Simulation summary

- Heusler Ni2NbGa (Fm-3m), r2SCAN structure: HSE06 + Boltzmann transport with a constant relaxation time (remark: the same calculation in r2SCAN missed its lab check on Hall coefficients for a constant mean free path; the lattice has imaginary phonons at 295 K in one or more functionals) low-field ordinary Hall constant at 295 K (positive if hole-like) 1.98 ×10⁻¹⁰ m³/C
- YPd2Si2 (I4/mmm), r2SCAN structure: r2SCAN + spin-orbit coupling + Boltzmann transport with a constant mean free path (remark: the same calculation in r2SCAN missed its lab check) ordinary Hall effect (OHE) coefficient in a weak a-axis magnetic field at 295 K (negative for electrons) 1.29 ×10⁻¹⁰ m³/C, low-field ordinary Hall coeff. (295 K, B ∥ c, n-type negative) -1.03 ×10⁻¹⁰ m³/C, low-field ordinary Hall constant at 295 K, averaged over field directions (positive if hole-like) 0.520 ×10⁻¹⁰ m³/C
- Rh2Ga9 (P21/c), r2SCAN structure, axes b < a < c: r2SCAN + Boltzmann transport with a constant relaxation time (remark: this method missed its lab check on Hall coefficients for a constant mean free path) low-field ordinary Hall constant at 295 K, averaged over field directions (positive if hole-like) 2.31 ×10⁻¹⁰ m³/C
- 1T'-tantalum ditelluride, r2SCAN-relaxed structure, b < c < a: r2SCAN + Boltzmann transport with a constant relaxation time (remark: this method missed its lab check on Hall coefficients for a constant mean free path; without dispersion, so weakly bound layers or chains may lie too far apart; so anisotropic that a polycrystal's value can lie far from the mean) low-field ordinary Hall constant at 295 K, averaged over field directions (positive if hole-like) -2.70 ×10⁻¹⁰ m³/C
- tetragonal SrAu3Ge (P4/nmm), structure optimized with r2SCAN: HSE06 + Boltzmann transport with a constant mean free path (remark: the same calculation in r2SCAN missed its lab check) ordinary Hall effect (OHE) coefficient in a weak a-axis magnetic field at 295 K (negative for electrons) -3.85 ×10⁻¹⁰ m³/C, low-field ordinary Hall coeff. (295 K, B ∥ c, n-type negative) -2.09 ×10⁻¹⁰ m³/C, low-field ordinary Hall constant at 295 K, averaged over field directions (positive if hole-like) -3.27 ×10⁻¹⁰ m³/C
- orthorhombic Pd5Ga3 (Pbam), relaxed using the r2SCAN functional, c the shortest axis and b the longest: PBEsol + Boltzmann transport with a constant relaxation time (remark: the same calculation in r2SCAN missed its lab check on Hall coefficients for a constant mean free path; a component's sign depends on the scattering that is assumed) ordinary Hall effect (OHE) coefficient in a weak a-axis magnetic field at 295 K (negative for electrons) 0.272 ×10⁻¹⁰ m³/C, weak-field ordinary Hall coefficient at 295 K with the magnetic field along the b axis 1.31 ×10⁻¹⁰ m³/C, low-field ordinary Hall coeff. (295 K, B ∥ c, n-type negative) -1.86 ×10⁻¹⁰ m³/C, low-field ordinary Hall constant at 295 K, averaged over field directions (positive if hole-like) -0.092 ×10⁻¹⁰ m³/C
- hexagonal Zr5AgPb3 (P63/mcm), structure optimized with r2SCAN: r2SCAN + Boltzmann transport with a constant relaxation time (remark: this method missed its lab check on Hall coefficients for a constant mean free path; the mean Hall coefficient's sign depends on the scattering that is assumed; so anisotropic that a polycrystal's value can lie far from the mean) ordinary Hall effect (OHE) coefficient in a weak a-axis magnetic field at 295 K (negative for electrons) -5.72 ×10⁻¹⁰ m³/C, low-field ordinary Hall coeff. (295 K, B ∥ c, n-type negative) 7.47 ×10⁻¹⁰ m³/C, low-field ordinary Hall constant at 295 K, averaged over field directions (positive if hole-like) -1.32 ×10⁻¹⁰ m³/C
- IrO2 (P42/mnm), r2SCAN structure: r2SCAN + spin-orbit coupling + Boltzmann transport with a constant mean free path (remark: the same calculation in r2SCAN missed its lab check) ordinary Hall effect (OHE) coefficient in a weak a-axis magnetic field at 295 K (negative for electrons) 1.86 ×10⁻¹⁰ m³/C, low-field ordinary Hall coeff. (295 K, B ∥ c, n-type negative) -2.57 ×10⁻¹⁰ m³/C, low-field ordinary Hall constant at 295 K, averaged over field directions (positive if hole-like) 0.385 ×10⁻¹⁰ m³/C